First-principles data

Q: What does r2SCAN+rVV10 give for strontium-doped Hf0.5Zr0.5O2 in the polar Pca2_1 phase, Sr on 3.12% of cation sites with compensating V_O on 1.56% of O sites ((001) film at -2% biaxial strain, one quasi-random Zr16Hf15SrO63 cell, uniform polarization reversal with oxygen crossing the cation planes, through Pbcm)?
A: The volume per cation site at the transition state is 32.64 Å³ and the calculated band gap (at the transition state) is 3.87 eV.

Task: estimate the r2SCAN+rVV10 result for wurtzite AlN with Mg on 16.7% of the cation sites and Ti on 16.7% of the cation sites ((0001) film at 0% biaxial strain, one quasi-random Al32Mg8Ti8N48 cell, uniform polarization reversal through the layered hexagonal structure).
Answer: volume per cation site at the transition state 19.36 Å³, c/a at the transition state 1.383 and calculated band gap (at the transition state) 0.64 eV

Task: estimate the r2SCAN+rVV10 result for polar orthorhombic (Pca21) HfO2 with La on 6.25% of the cation sites and Ta on 6.25% of the cation sites ((001) film at +2% biaxial strain, one quasi-random Hf28La2Ta2O64 cell, uniform polarization reversal through the tetragonal structure) (remark: the tetragonal structure is no minimum here, so the path may pass by others).
Answer: volume per cation site at the transition state 34.90 Å³ and calculated band gap (at the transition state) 4.42 eV

Q: What does r2SCAN+rVV10 give for cubic (B1) Zn0.67Mg0.33O with 8.33% Li on the cation sublattice and 4.17% compensating vacancies on the O sublattice (stress-free, one quasi-random Zn28Mg16Li4O46 cell)?
A: The volume per cation site is 18.87 Å³.

Task: estimate the r2SCAN+rVV10 result for rock salt GaN with Sr on 4.17% of the cation sites and Sn on 4.17% of the cation sites (stress-free, one quasi-random Ga44Sr2Sn2N48 cell).
Answer: volume per cation site 19.64 Å³

Q: What does r2SCAN+rVV10 give for wurtzite AlN with Si on 6.25% of the cation sites and compensating vacancies on 2.08% of the cation sites ((0001) film at 0% biaxial strain, one quasi-random Al44Si3N48 cell, uniform polarization reversal through the layered hexagonal structure)?
A: The volume per cation site at the transition state is 18.33 Å³, the c/a at the transition state is 1.428 and the calculated band gap (at the transition state) is 3.92 eV.

Task: estimate the r2SCAN+rVV10 result for layered hexagonal (held flat) Al0.67Sc0.33N with Y on 16.7% of the cation sites (clamped to the wurtzite phase's (0001) plane at +2% biaxial strain, one quasi-random Al24Sc16Y8N48 cell).
Answer: volume per cation site 23.77 Å³, axial ratio 1.312 and σ∥ (mean in-plane stress, tensile positive) -7.1 GPa

Task: estimate the r2SCAN+rVV10 result for lanthanum-doped HfO2 in the polar Pca2_1 phase, La on 6.25% of cation sites with compensating V_O on 1.56% of O sites ((111) film at +1% biaxial strain, one quasi-random Hf30La2O63 cell, uniform polarization reversal with the polar and spacer layers swapping roles).
Answer: volume per cation site at the transition state 35.44 Å³ and calculated band gap (at the transition state) 4.15 eV

Task: estimate the r2SCAN+rVV10 result for tetragonal P42/nmc Hf0.5Zr0.5O2 with Ta substituting 12.5% of the cation sites and N substituting 6.25% of the anion sites (stress-free, one quasi-random Hf14Zr14Ta4O60N4 cell) (remark: the tetragonal cell is distorted, and is tetragonal only on average; the atoms moved further after the cell was relaxed, which leaves some stress).
Answer: volume per cation site 33.39 Å³

Q: What does r2SCAN+rVV10 give for the rock-salt phase of Al0.75Sc0.25N containing 8.33 at.% Ti (cation basis) and 8.33 at.% C (anion basis) (stress-free, one quasi-random Al32Sc12Ti4C4N44 cell)?
A: The volume per cation site is 18.55 Å³.

Task: estimate the r2SCAN+rVV10 result for zinc blende Al0.67Sc0.33N co-doped with 4.17% Ca and 4.17% Hf on the cation sites (stress-free, one quasi-random Al28Sc16Hf2Ca2N48 cell).
Answer: volume per cation site 24.15 Å³

Task: estimate the r2SCAN+rVV10 result for Y,V-codoped polar orthorhombic ZrO2 (Pca2₁) with 3.12% Y and 3.12% V on the cation sites (stress-free, one quasi-random Zr30YVO64 cell, uniform polarization reversal through the tetragonal structure).
Answer: volume per cation site at the transition state 34.15 Å³ and calculated band gap (at the transition state) 2.49 eV

Task: estimate the r2SCAN+rVV10 result for orthorhombic (oIII, Pca2_1) Hf0.5Zr0.5O2 with 1.56% of its oxygen sites left vacant without charge compensation ((001) film at +2% biaxial strain, one quasi-random Hf16Zr16O63 cell, uniform polarization reversal with oxygen crossing the cation planes, through Pbcm).
Answer: volume per cation site at the transition state 32.99 Å³ and calculated band gap (at the transition state) 1.94 eV

Q: What does r2SCAN+rVV10 give for (Mg, Zr)-codoped wurtzite AlN (25% and 25% of cation sites, respectively) with consecutive basal planes filled in turn by the dopants (stress-free, Al24Mg12Zr12N48 cell, lowest unconstrained path found for polarization reversal in 48 formula units)?
A: The volume per cation site at the transition state is 23.72 Å³, the c/a at the transition state is 1.356 and the calculated band gap (at the transition state) is 2.67 eV.

Q: What does r2SCAN+rVV10 give for polar orthorhombic (Pca21) ZrO2 with Er on 6.25% of the cation sites and compensating vacancies on 1.56% of the O sites ((001) film at +2% biaxial strain, one quasi-random Zr30Er2O63 cell, uniform polarization reversal through the tetragonal structure) (remark: the tetragonal structure is no minimum here, so the path may pass by others; 4f levels left out)?
A: The volume per cation site at the transition state is 35.23 Å³ and the calculated band gap (at the transition state) is 4.09 eV.

Task: estimate the r2SCAN+rVV10 result for wurtzite BeO (stress-free, uniform polarization reversal through the layered hexagonal structure) (remark: the band's highest image may be no saddle).
Answer: volume per cation site at the transition state 15.01 Å³, c/a at the transition state 1.756 and calculated band gap (at the transition state) 7.07 eV

Q: What does r2SCAN+rVV10 give for t-phase HfO2 (P42/nmc) anion-doped with S on 1.56% of the anion sublattice (stress-free, Hf32O63S cell) (remark: the tetragonal cell is distorted, and is tetragonal only on average)?
A: The volume per cation site is 33.90 Å³.

Task: estimate the r2SCAN+rVV10 result for the polar Pca2₁ phase of HfO2 with 6.25 cat.% Ce (clamped to the polar phase's (001) plane at +1% biaxial strain, in its own lowest orientation, one quasi-random Hf30Ce2O64 cell).
Answer: volume per cation site 33.92 Å³ and σ∥ (mean in-plane stress, tensile positive) 2.9 GPa

Task: estimate the r2SCAN+rVV10 result for sodium-doped ZrO2 in the polar Pca2_1 phase, Na on 6.25% of cation sites with compensating V_O on 4.69% of O sites (stress-free, one quasi-random Zr30Na2O61 cell).
Answer: volume per cation site 34.12 Å³ and average polar anion displacement relative to the fluorite structure 0.251 Å

Q: What does r2SCAN+rVV10 give for yttrium-doped HfO2 in the polar Pca2_1 phase, Y on 6.25% of cation sites with compensating V_O on 1.56% of O sites (clamped to the polar phase's (001) plane at -3% biaxial strain, in its own lowest orientation, one quasi-random Hf30Y2O63 cell)?
A: The volume per cation site is 32.95 Å³ and the σ∥ (mean in-plane stress, tensile positive) is -5.3 GPa.

Task: estimate the r2SCAN+rVV10 result for the polar Pca2₁ phase of Hf0.25Zr0.75O2 with 6.25 cat.% Ti (stress-free, one quasi-random Zr23Hf7Ti2O64 cell).
Answer: volume per cation site 33.43 Å³ and average polar anion displacement relative to the fluorite structure 0.281 Å

Q: What does r2SCAN+rVV10 give for (Ca, Ti)-codoped w-Al0.67Sc0.33N with Ca on 8.33% and Ti on 8.33% of cation sites (stress-free, one quasi-random Al24Sc16Ti4Ca4N48 cell, lowest unconstrained path found for polarization reversal in 48 formula units)?
A: The volume per cation site at the transition state is 23.31 Å³, the c/a at the transition state is 1.278 and the calculated band gap (at the transition state) is 1.20 eV.

Q: What does r2SCAN+rVV10 give for (Ca, Si)-codoped w-GaN with Ca on 8.33% and Si on 8.33% of cation sites ((0001) film at 0% biaxial strain, one quasi-random Ga40Ca4Si4N48 cell, lowest unconstrained path found for polarization reversal in 48 formula units)?
A: The volume per cation site at the transition state is 23.40 Å³, the c/a at the transition state is 1.647 and the calculated band gap (at the transition state) is 2.00 eV.

Task: estimate the r2SCAN+rVV10 result for monoclinic P21/c ZrO2 with 12.5% cation-site Ga doping and 3.12% of O sites vacant for charge compensation (clamped to the polar phase's (111) plane at 0% biaxial strain, in its own lowest orientation, one quasi-random Zr28Ga4O62 cell) (remark: the monoclinic phase is strongly distorted).
Answer: volume per cation site 35.28 Å³ and σ∥ (mean in-plane stress, tensile positive) 2.7 GPa

Task: estimate the r2SCAN+rVV10 result for (Zn, W)-codoped w-AlN with Zn on 12.5% and W on 4.17% of cation sites (stress-free, one quasi-random Al40Zn6W2N48 cell, uniform polarization reversal through the layered hexagonal structure).
Answer: volume per cation site at the transition state 20.15 Å³, c/a at the transition state 1.280 and calculated band gap (at the transition state) 0.41 eV

Q: What does r2SCAN+rVV10 give for ZrO2:Al,H (antipolar Pbca, Al = 3.12% of cations, H = 1.56% of anions) (stress-free, one quasi-random Zr31AlO63H cell)?
A: The volume per cation site is 33.36 Å³.

Task: estimate the r2SCAN+rVV10 result for polar orthorhombic (Pca21) ZrO2 ((101) film at +3% biaxial strain, lowest unconstrained path found for polarization reversal in 32 formula units).
Answer: volume per cation site at the transition state 34.96 Å³ and calculated band gap (at the transition state) 4.36 eV

Task: estimate the r2SCAN+rVV10 result for La,W-codoped polar orthorhombic ZrO2 (Pca2₁) with 6.25% La and 3.12% W on the cation sites (stress-free, one quasi-random Zr29La2WO64 cell, uniform polarization reversal with oxygen crossing the cation planes, through Pbcm).
Answer: volume per cation site at the transition state 33.80 Å³ and calculated band gap (at the transition state) 2.91 eV

Q: What does r2SCAN+rVV10 give for polar orthorhombic Hf0.5Zr0.5O2 (space group Pca2_1) with 6.25% of the cations replaced by La and 3.12% of the anions replaced by Cl (stress-free, one quasi-random Hf15Zr15La2O62Cl2 cell, lowest unconstrained path found for polarization reversal in 32 formula units)?
A: The volume per cation site at the transition state is 34.54 Å³ and the calculated band gap (at the transition state) is 4.06 eV.

Q: What does r2SCAN+rVV10 give for orthorhombic (oIII, Pca2_1) ZrO2 with 1.56% of its oxygen sites left vacant without charge compensation (clamped to the polar phase's (001) plane at -2% biaxial strain, in its own lowest orientation, Zr32O63 cell)?
A: The volume per cation site is 33.85 Å³ and the σ∥ (mean in-plane stress, tensile positive) is -0.2 GPa.

Q: What does r2SCAN+rVV10 give for calcium-doped HfO2 in the polar Pca2_1 phase, Ca on 6.25% of cation sites with compensating V_O on 3.12% of O sites ((111) film at +2% biaxial strain, one quasi-random Hf30Ca2O62 cell, uniform polarization reversal with the polar and spacer layers swapping roles)?
A: The volume per cation site at the transition state is 33.93 Å³ and the calculated band gap (at the transition state) is 4.37 eV.

Task: estimate the r2SCAN+rVV10 result for polar orthorhombic ZrO2 (space group Pca2_1) with 6.25% of the cations replaced by La and 3.12% of the anions replaced by F (stress-free, one quasi-random Zr30La2O62F2 cell, uniform polarization reversal with the polar and spacer layers swapping roles).
Answer: volume per cation site at the transition state 34.90 Å³ and calculated band gap (at the transition state) 4.58 eV